DFT results

[HSE06 on r²SCAN geometries] amorphous phase of InGaZnO4 (3 K/ps quench), Ga atom (neighbours O at 1.82, 1.82 and 1.85 Å; nearest metal Ga at 2.90 Å; 2.4 Å from the defect) at an O vacancy holding one H (charge 0; as H on metal; the missing O was bonded to 1 In, 1 Ga and 1 Zn; nearest metals Zn at 1.7 Å, In at 2.0 Å, Ga at 2.4 Å, Ga at 3.4 Å and Ga at 3.6 Å) (remark: a learned potential made the glass; this form is never the stable one in HSE06): s-projected atomic spin population (PAW sphere) = 0.040 electrons, n_p↑ − n_p↓ within the atomic PAW sphere = 0.065 electrons, local d spin magnetization in the PAW sphere = 0.019 electrons